| Formula | Symmetry | Case | Functional | Remark | CBM effective mass [m0] |
|---|---|---|---|---|---|
| ordered In1.5Al0.5O3 | #146 | - | PBE | - | 0.19 |
| YGa2AlO6 | #146 | - | PBE | - | 0.33 |
| ZrPI | - | isolated sheet, +3% in-plane biaxial strain | PBEsol | - | 0.65 |
| ordered Sn0.1Si0.4Ge0.5 | #82 | - | GLLB-SC | doubtful | 0.27 |